Q: What does WC give for Na2In3Sn2Pb (space group No. 47)?
A: The theoretical band gap is 0.00 eV.